Computed values

With r2SCAN, we obtain for AlMn2Ge (#107) (+2% strain along [110], no Poisson relaxation) a mean magnitude of the group velocity on the Fermi surface of 2.021 10⁵ m/s, an elastic strain energy of 4.838 meV/atom and an axial stress under uniaxial loading (tensile positive) of 5.758 GPa.

Calculations on ordered NdNiGe0.5Si0.5 (#187) with PET-OMat-S (machine-learned potential) yield a mean atomic volume of 20.0 Å^3/atom.

Calculations on Mg2SiO4 (Cmc21) (at 10 GPa) with r2SCAN+D3(BJ) yield a calculated energy band gap of 6.26 eV. Experiment gives Mg2SiO4 (forsterite, Pnma) at ambient pressure a band gap of 8.8 eV.

Calculations on W2VTa3C3 (#156) with optB86b-vdW yield a formation energy of -0.42 eV/atom.

With r2SCAN+D3(BJ), we obtain for BiSbAlS4Br (#8) a shortest center-to-vertex distance in the Al coordination polyhedron of 2.374 angstrom and a maximum first-shell Al–neighbour separation r_max of 2.511 angstrom.

Calculations on Ga5N2As3 (R3m) (at 12 GPa) with PBEsol yield a mean atomic volume of 16.0 Å^3/atom.

Calculations on AsSeCl (#12) with rVV10 yield a bulk modulus K of 28 GPa.

With HSE06, we obtain for PdRu2Si2 (#127) a formation energy of -0.65 eV/atom.

With HSE06+D3(BJ), we obtain for As2OS2 (#36) a mean atomic volume of 19.0 Å^3/atom.

With HSE06, we obtain for InYSc6O12 (#148) (cell parameters taken from Sc6YGaO12) a calculated smallest direct gap of 6.272 eV.

With r2SCAN+rVV10, we obtain for InOsOCl4 (#12) a formation energy of -0.97 eV/atom.

Calculations on AuCs2Cl (#225) with LDA yield a lowest q = 0 optical phonon frequency ν_opt (minus sign if imaginary) of 60.69 cm^-1.

With vdW-DF3-opt1, we obtain for Mg3ZnGa2Al3 (P-62m) a formation energy of -0.13 eV/atom.

Calculations on ZnPdZr2 (#123) with PBEsol yield a mean atomic volume of 17.9 Å^3/atom.

With vdW-DF3-opt2, we obtain for ordered In0.6Ga0.2Al0.2N (#160) a formation energy of -0.36 eV/atom.

With PBEsol, we obtain for ordered Hg0.25Zn0.75Se0.25Te0.75 (#25) ([100], [010] shear strain component = +2.25%) a lowest q = 0 optical phonon frequency ν_opt (minus sign if imaginary) of 26.87 cm^-1.

Calculations on In3AlSe6 (R3) (on the lattice of In3AlS6) with HSE12s+SOC yield a calculated energy band gap of 1.83 eV.

With MACE-MPA-0 (machine-learned potential), we obtain for AgLu2C (#166) an elastic stiffness constant C44 of 35.50 GPa, a ν_VRH of 0.296, a longitudinal acoustic velocity (polycrystalline average) of 3.533 km/s, a vt (polycrystal) of 1.903 km/s and a θD^el of 234.8 K.

Calculations on wurtzite magnesium selenide ((10-10) plane strained biaxially by -4.5%) with r2SCAN+rVV10 yield an elastic strain energy of 23.53 meV/atom and a mean in-plane normal stress in the tension-positive convention of -3.116 GPa.

Calculations on Zn2MgS3 (#44) with PBEsol yield a formation energy of -1.02 eV/atom.

With PBEsol, we obtain for ordered InP0.5Sb0.5 (#160) a mean atomic volume of 29.8 Å^3/atom.

With r2SCAN, we obtain for Ag2InScSe3S (P1) an effective mass of electrons of 0.33 m_e.

With HSE06, we obtain for Ba2PdPtH8 (C2/m) a formation energy of -0.58 eV/atom.

With r2SCAN, we obtain for beryllium selenide (#136) a mean atomic volume of 18.1 Å^3/atom.